DFT results

- Si-I, (Al_Si + V_Si) complex, in the lowest form on its migration path: DD-r2SCAN (remark: the same calculation in r2SCAN missed its lab check) lowest principal elastic dipole moment at charge 0 (positive sign: defect expands the lattice) -21.6 eV, intermediate eigenvalue of the elastic dipole tensor in charge state 0 (positive for lattice expansion) -10.4 eV, highest principal component of the elastic dipole tensor, P_max (charge state 0, positive for expansion of the host) -4.7 eV